DFT results

Crystal & Space group & System & Theory & Static dielectric constant & lab value \\
\hline
ZnTiO$_{3}$ (zinc metatitanate) & #2 & -1% biaxial strain in the (001) plane & r²SCAN & 14.0 & unstrained ZnTiO3 (R-3): static permittivity = 21 (ceramic, at microwave frequency) \\